Calculated properties

- ordered Zr0.5Ti0.5Fe in P4/mmm: PBEsol (remark: without LO-TO splitting) highest zone-center phonon frequency 340 cm⁻¹
- CaLaSe2 in R-3m: PBEsol resistivity at 300 K 31.4 μΩ cm
- ordered Ba0.5Sr0.5F2 in P4/mmm, 1 + 1 superlattice: PBEsol shear modulus (Hill average) 29.58 GPa, Young's modulus (Hill average) 77.41 GPa, Poisson's ratio (Hill average) 0.309, longitudinal speed of sound in a polycrystal 4.747 km/s, transverse speed of sound in a polycrystal 2.498 km/s, elastic Debye temperature 319.9 K
- ZrTeS4 in C2/m: rVV10 formation energy -0.86 eV per atom
- downeyite (SeO2), +0.75% shear strain between [110] and [001]: HISS theoretical smallest direct gap 6.126 eV
- CaNiF6 in R-3: r2SCAN (remark: without LO-TO splitting) highest zone-center phonon frequency 643 cm⁻¹
- HfAu5 in P-62m: PET-OMat-S (machine-learned potential) bulk modulus 139 GPa
- LaZrAg2Sb2 in P-3m1: SevenNet-0 (machine-learned potential) formation energy -0.58 eV per atom